NaFe$_2$(AsO$_4$)(SO$_4$)$_2$ (#2) by r2SCAN+rVV10 -> ρ 3.40 g/cc, energy above the convex hull of competing phases 20 meV/atom, atomisation energy per atom 4.64 eV atom⁻¹
ScZr29In5CBi18 (P312) by r2SCAN -> ρ 9.46 g/cc, atomisation energy per atom 4.73 eV atom⁻¹, DOS at E$_F$ 0.406 per eV per atom
lanthanum osmium oxide (LaOsO$_3$) (#62) by r2SCAN -> ρ 9.91 g/cc, energy above the convex hull of competing phases 270 meV/atom, atomisation energy per atom 6.30 eV atom⁻¹, DOS at E$_F$ 0.33 per eV per atom
B2 ScCd (#221) by r2SCAN -> ρ 5.99 g/cc, energy above the convex hull of competing phases -66 meV/atom, atomisation energy per atom 2.87 eV atom⁻¹, DOS at E$_F$ 0.81 per eV per atom